r2SCAN meta-GGA gives AgK5O (#15) a calculated band gap of 0.00 eV. r2SCAN meta-GGA gives Ta2Ir2SnGe (Pm) a mean electron effective mass of 0.32 electron masses. r2SCAN+rVV10 predicts that IrPtBi4 (P2/m) has a width of hyperbolic range of 0.00 eV and a mean interband ε2 from 800 to 2500 nm of 29. r2SCAN+rVV10 gives Rb3Sc3USe8 (R-3m) a magnetisation of 0.053 T.